Computed values

O vacancy near the interface of HfO₂/SiO₂ on Si(110), 0.4 Å into the amorphous SiO2 from interface 3, the second interface of SiO2 with HfO2, total charge 0, reaction: Si-Si + H2 → Si-H + H-Si by RPBE (remark: one path at one site in one model; not checked against measurements) -> energy of the transition state relative to the neutral site alone and H2 in the gas 2.80 eV, energy of the final state relative to the neutral site alone and H2 in the gas 0.49 eV
regular Al–O bond near the SiO₂/Al₀.₂₅Ga₀.₇₅N interface on the polar faces, 0.1 Å into the amorphous SiO2 from interface 1, the metal face, (0001), of Al0.25Ga0.75N against SiO2, total charge 0, reaction: Al-O + H2 → Al-H + H-O by HISS (remark: one path at one site in one model; not checked against measurements) -> energy of the transition state relative to the neutral site alone and H2 in the gas 0.66 eV, energy of the final state relative to the neutral site alone and H2 in the gas 0.50 eV
regular silicon–oxygen bond near the interface of amorphous SiO₂ on β-Ga₂O₃(2̄01), 1.7 Å into the amorphous SiO2 from interface 1, total charge 0, reaction: Si-O + H2 → Si-H + H-O by DFT-r2SCAN (remark: one path at one site in one model; the bonds that change differ from those named; an end point may not be fully relaxed; more than one step, with one saddle converged; not checked against measurements) -> energy of the transition state relative to the neutral site alone and H2 in the gas 1.82 eV